DFT results

MnFeIrGa in F$\bar{4}$3m, 193Ir Mössbauer effect
functional: r2SCAN
iridium isomer shift referenced to metallic iridium: 0.27 mm/s

RuIrGa$_2$ in Fm$\bar{3}$m, 193Ir Mössbauer effect
functional: r2SCAN
iridium isomer shift referenced to metallic iridium: -0.98 mm/s
ΔE$_Q$(Ir): 0.00 mm/s

BaIr2Al9 in P6/mmm, 193Ir Mössbauer spectrum
functional: r2SCAN
iridium isomer shift referenced to metallic iridium: 0.95 mm/s

K$_3$Ir(CN)$_6$ in Pbcn, 193Ir Mössbauer effect
functional: r2SCAN
iridium isomer shift referenced to metallic iridium: 0.34 mm/s

SrIrAs in P2$_1$3, 193Ir Mössbauer effect
functional: r2SCAN
iridium isomer shift referenced to metallic iridium: 0.60 mm/s

Cs2PdIrO6 in P-3m1, 193Ir Mössbauer spectrum
functional: r2SCAN
iridium isomer shift referenced to metallic iridium: 0.89 mm/s

Sr$_2$IrAu$_3$Ge$_4$ in P$\bar{4}$m2, 193Ir Mössbauer effect
functional: r2SCAN
iridium isomer shift referenced to metallic iridium: -0.38 mm/s

RhIrPt$_2$ in Pmm2, 193Ir Mössbauer effect
functional: r2SCAN
iridium isomer shift referenced to metallic iridium: -0.06 mm/s

Y3Mg3IrCu2 in P-62m, 193Ir Mössbauer spectrum
functional: r2SCAN
iridium isomer shift referenced to metallic iridium: 1.74 mm/s

NdIr$_3$B$_2$ in P6/mmm, 193Ir Mössbauer effect
functional: r2SCAN
iridium isomer shift referenced to metallic iridium: -0.01 mm/s

Rb$_2$K$_2$IrO$_4$ in C2/m, 193Ir Mössbauer effect
functional: r2SCAN
iridium isomer shift referenced to metallic iridium: 1.82 mm/s

Ra$_2$CeIrO$_6$ in Fm$\bar{3}$m, 193Ir Mössbauer effect
functional: r2SCAN
iridium isomer shift referenced to metallic iridium: -0.94 mm/s
ΔE$_Q$(Ir): 0.00 mm/s

V$_6$IrAl in Amm2, 193Ir Mössbauer effect
functional: r2SCAN
iridium isomer shift referenced to metallic iridium: 2.07 mm/s

Mg$_2$Ir$_4$In$_2$B in I4/mmm, 193Ir Mössbauer effect
functional: r2SCAN
iridium isomer shift referenced to metallic iridium: -0.52 mm/s

Ca2IrGe3 in Fmmm, 193Ir Mössbauer spectrum
functional: r2SCAN
iridium isomer shift referenced to metallic iridium: 0.40 mm/s

Li$_4$AlIrO$_6$ in C2, 193Ir Mössbauer effect
functional: r2SCAN
iridium isomer shift referenced to metallic iridium: -0.03 mm/s

Ca4MgIr in C2/c, 193Ir Mössbauer spectrum
functional: r2SCAN
iridium isomer shift referenced to metallic iridium: 1.63 mm/s

ZrRuIrIn in F$\bar{4}$3m, 193Ir Mössbauer effect
functional: r2SCAN
iridium isomer shift referenced to metallic iridium: -0.27 mm/s
ΔE$_Q$(Ir): 0.00 mm/s

NaIrCl$_4$ in C2/m, 193Ir Mössbauer effect
functional: r²SCAN+rVV10
iridium isomer shift referenced to metallic iridium: -1.82 mm/s

Sc$_2$IrPtAl$_4$ in Amm2, 193Ir Mössbauer effect
functional: r2SCAN
iridium isomer shift referenced to metallic iridium: 1.17 mm/s

VCrMnIr in F$\bar{4}$3m, 193Ir Mössbauer effect
functional: r2SCAN
iridium isomer shift referenced to metallic iridium: 1.33 mm/s
ΔE$_Q$(Ir): 0.00 mm/s

YIrGe in P4/nmm, 193Ir Mössbauer spectrum
functional: r2SCAN
iridium isomer shift referenced to metallic iridium: -0.34 mm/s

SrIr$_3$Cu$_2$ in P6/mmm, 193Ir Mössbauer effect
functional: r2SCAN
iridium isomer shift referenced to metallic iridium: 1.11 mm/s

Sc$_5$Co$_2$IrIn$_2$ in P4/mbm, 193Ir Mössbauer effect
functional: r2SCAN
iridium isomer shift referenced to metallic iridium: 2.05 mm/s

V$_2$Ru$_5$Ir in Cm, 193Ir Mössbauer effect
functional: r2SCAN
iridium isomer shift referenced to metallic iridium: 1.48 mm/s

CaLa$_2$YIr in P4/mmm, 193Ir Mössbauer effect
functional: r2SCAN
iridium isomer shift referenced to metallic iridium: 3.87 mm/s

HfIrPtCu in Pmmm, 193Ir Mössbauer effect
functional: r2SCAN
iridium isomer shift referenced to metallic iridium: 0.23 mm/s

ScHfIr in Pnma, 193Ir Mössbauer spectrum
functional: r2SCAN
iridium isomer shift referenced to metallic iridium: 2.55 mm/s

NbRuIrPt in Pmmm, 193Ir Mössbauer effect
functional: r2SCAN
iridium isomer shift referenced to metallic iridium: 0.68 mm/s

Y$_3$MgRhIr$_2$In$_2$ in Amm2, 193Ir Mössbauer effect
functional: r2SCAN
iridium isomer shift referenced to metallic iridium: 1.64 mm/s

Y2Co2IrB6 in Cmmm, 193Ir Mössbauer spectrum
functional: r2SCAN
iridium isomer shift referenced to metallic iridium: 1.03 mm/s

La2Rh3IrGe4 in P-4m2, 193Ir Mössbauer spectrum
functional: r2SCAN
iridium isomer shift referenced to metallic iridium: -0.28 mm/s